First-principles data

When BaSnHf2O6 (Pmm2) ((001)-plane biaxial strain: +0.8%) is calculated with r2SCAN meta-GGA, the volume is 14 Å³ per atom. We ran MACE-MPA-0 (machine-learned potential) on Zn2GaAl3O8 (Cm) (+1% uniaxial strain along [010]) and found that its energy relative to the unstrained cell is 0.488 meV/atom and its uniaxial stress, positive in tension is 1.507 GPa. When ZrCrN2 (P-3m1) (in the ZrMoN2 lattice) is calculated with WC, the net moment is 0.6 μB per atom. When 1T-HfS2 ((0001)-plane biaxial strain: +2%) is calculated with PBE+D3(BJ), the lattice constant a is 3.670 Å, the lattice constant c is 5.709 Å, the density is 6.049 g/cm³, the mean distance to the nearest neighbour is 2.551 Å, the shortest distance from S to its first shell of neighbours is 2.551 Å and the longest distance from S to its first shell of neighbours is 2.551 Å. In the lab, unstrained HfS2 (C6, P-3m1) shows a = 3.622, c = 5.88 Å. In the lab, unstrained HfS2 (hexagonal, P-3m1) shows a density of 6 g/cm³. We ran MACE-MPA-0 (machine-learned potential) on LiCaZn2 (F-43m) and found that its bulk modulus is 38 GPa. We ran r²SCAN+D3(BJ)-ATM on CuInO2 (P3m1) and found that its energy of formation is -1.0 eV per atom. We ran DFT-LDA on As (P4/mmm) and found that its density of states within about 0.4 eV of the Fermi level is 0.353 states/eV per atom and its energy relative to the Pm-3m structure is -2.54 meV/atom. When Zr2Si (I4/mcm) is calculated with DFT-LDA, the density of states within about 0.2 eV of the Fermi level is 0.537 states/eV per atom. We ran DFT-LDA on MgHgS2 (R3m) (remark: doubtful: it includes the strain energy of another functional's geometry) and found that its energy of formation is -0.7 eV per atom. We ran PET-MAD-S 1.6 (machine-learned potential) on zinc-blende NbN and found that its energy relative to the rocksalt structure is 241.9 meV/atom. We ran DFT (PBE) on wurtzite ZnO (P63mc) and found that its elastic constant C33 is 197.0 GPa, its elastic constant C44 is 35.83 GPa, its Poisson's ratio (Hill average) is 0.357, its longitudinal speed of sound in a polycrystal is 5.776 km/s, its transverse speed of sound in a polycrystal is 2.724 km/s and its elastic Debye temperature is 393.6 K. In the lab, ZnO (P63mc) shows a C33 of 217 GPa (hexagonal), a C44 of 42.5 GPa (hexagonal (6mm), single crystal), a Poisson's ratio of 0.34, a longitudinal speed of sound of 6.4 km/s (zincite), a transverse speed of sound of 2835 m/s (ceramic, microwave sintered, extrapolated to zero porosity, ultrasonic velocity) and a Debye temperature of 416 K (wurtzite, calorimetric, low-temperature limit). When 3C-SiC (F-43m) ((111)-plane biaxial strain: -3%) is calculated with DFT (PBEsol), the hole mass (harmonic mean over directions) is 0.517 m_e. Experiment gives unstrained SiC (3C, F-43m) a hole mass of 0.45 m_e. When RuAg2Co3 (P3m1) is calculated with DFT (PBE), the density is 9.948 g/cm³, the mean distance to the nearest neighbour is 2.536 Å, the lattice constant a is 2.691 Å, the lattice constant c is 13.13 Å and the mean distance from the Ag site to its 12 nearest neighbours is 2.812 Å. We ran PET-OMAD-S (machine-learned potential) on HfZrNb2W2 (Pmma) and found that its shear modulus (Hill average) is 45.27 GPa and its Young's modulus (Hill average) is 124.8 GPa. We ran RPBE on Mn2BiCl (P4mm) and found that its net moment is 0.0 μB per atom. We ran DFT (PBEsol) on CoAgCu (P3m1) (+1.5% shear strain between [11-20] and [0001]) and found that its net moment is 0.0 μB per atom. When Li2P3 (C2/m) is calculated with HSE06 hybrid DFT, the computed band gap is 1.5 eV. We ran DFT (PBE) on CoSi2 (P-3m1) (in the CoGe2 lattice) and found that its mean distance to the nearest neighbour is 2.428 Å and its mean distance from the Si site to its 3 nearest neighbours is 2.428 Å. We ran PET-OMat-S (machine-learned potential) on CsLuCuO3 (Imm2) and found that its volume is 16 Å³ per atom. We ran r2SCAN meta-GGA on HfTa2NbO8 (Imm2) ((100)-plane biaxial strain: -0.8%) and found that its density of states within about 0.4 eV of the Fermi level is 0.276 states/eV per atom, its energy relative to the unstrained cell is 2.736 meV/atom and its mean in-plane stress, positive in tension is -4.535 GPa. We ran DFT (PBE) on PtNiGeSi (Pmn21) and found that its longest distance from Ni to its first shell of neighbours is 2.938 Å. When TiInO3 (R3c) is calculated with DFT-LDA, the energy of formation is -2.5 eV per atom. We ran r2SCAN meta-GGA on CdHgZnTe3 (P3m1) and found that its mean electron mass is 0.05 electron masses. When SnSi3 (P-4m2) (-1.5% biaxial strain in the (001) plane) is calculated with GFN1-xTB (tight binding), the volume is 24 Å³ per atom.